Sn$_{3}$Cl$_{8}$ [P2$_{1}$/c] | r2SCAN+rVV10 | bulk modulus K 18 GPa
Ta$_{2}$NbRe$_{4}$ [C2/m] | r²SCAN | bulk modulus K 300 GPa
Hf2TaB6 [P6/mmm] | GGA-PBEsol | bulk modulus K 283 GPa
Sr$_{4}$As$_{2}$O [I4mm] | r²SCAN | bulk modulus K 51 GPa
HfSnMo$_{2}$O$_{10}$ [P-1] | GGA-PBEsol | bulk modulus K 36 GPa
Pt$_{2}$PdCo$_{3}$ [P3m1] | EAM (force field) | bulk modulus K 211 GPa
Ca$_{2}$ZrTiO$_{6}$ [P4/mmm] | rigid-ion Morse (force field) | bulk modulus K 181 GPa
Au$_{2}$SnSb [P-6m2] | PET-OMat-S (machine-learned potential) | bulk modulus K 75 GPa
PbTe [Fm-3m], cell parameters taken from InTe | LDA | bulk modulus K 88 GPa [experiment: unstrained PbTe (Fm-3m): bulk modulus 41.1 GPa (303 K)]
TiMo$_{2}$Cu [P4mm] | PET-OMat-S (machine-learned potential) | bulk modulus K 177 GPa
Ta$_{5}$Cr$_{4}$Mo [P4/mmm] | GGA-PBEsol | bulk modulus K 238 GPa
monoclinic AsFCl2 [Cm, no. 8] | r2SCAN+D3(BJ) (remark: doubtful: it relaxed to a cell whose proportions differ from the given one's by over 8%) | bulk modulus K 9 GPa
Ag$_{3}$Cd [Pm-3m] | r²SCAN | bulk modulus K 96 GPa
Cd$_{3}$SbBr$_{3}$ [Pm], cell parameters taken from Cd$_{3}$SbI$_{3}$ | r²SCAN | bulk modulus K 13 GPa
Cs$_{2}$RbCrF$_{6}$ [Fm-3m] | r²SCAN | bulk modulus K 39 GPa
CuScSe$_{2}$ [P3m1] | GGA-PBEsol | bulk modulus K 80 GPa
Fe$_{3}$Pt$_{2}$Co$_{3}$ [P-4m2] | EAM (force field) | bulk modulus K 177 GPa
SnGePb4 [Cm] | PET-OMAD-S (machine-learned potential) | bulk modulus K 34 GPa
Ca$_{4}$As$_{2}$HBr [R-3m] | r²SCAN | bulk modulus K 31 GPa
Ru$_{2}$CoSi [F-43m], cell parameters taken from Fe$_{2}$CoSi | r²SCAN | bulk modulus K 476 GPa
V5ReRu4 [P4/mmm] | r²SCAN | bulk modulus K 276 GPa
CaCuAs [P4/nmm] | PET-MAD-S 1.6 (machine-learned potential) | bulk modulus K 61 GPa
Mg$_{3}$MnO$_{4}$ [Cmmm] | MACE-MPA-0 (machine-learned potential) (remark: not the ground state) | bulk modulus K 152 GPa
Ag$_{2}$CdZrSSe$_{3}$ [Amm2] | MACE-MPA-0 (machine-learned potential) | bulk modulus K 27 GPa
Rb2LiAgBr2Cl2 [Pmm2] | PET-OMat-S (machine-learned potential) | bulk modulus K 17 GPa
Y$_{3}$Au$_{2}$Pd$_{3}$ [P-62m] | PET-OMat-S (machine-learned potential) | bulk modulus K 93 GPa
LaNi2Ga [P63/mmc] | HSE | bulk modulus K 89 GPa
PbGeAs$_{2}$ [Fdd2] | PET-OMat-S (machine-learned potential) (remark: doubtful: it relaxed to a cell whose proportions differ from the given one's by over 8%) | bulk modulus K 39 GPa
Nb$_{8}$Mo [I4/mmm] | GFN1-xTB (tight binding) | bulk modulus K 101 GPa
InGa3P2Sb2 [Cmm2] | GGA-PBEsol | bulk modulus K 60 GPa
MnV$_{5}$Cr$_{2}$ [I4/mmm] | SevenNet-l3i5 (machine-learned potential) | bulk modulus K 221 GPa
Co$_{2}$Pd$_{2}$Cu$_{3}$ [Imm2] | EAM (force field) | bulk modulus K 142 GPa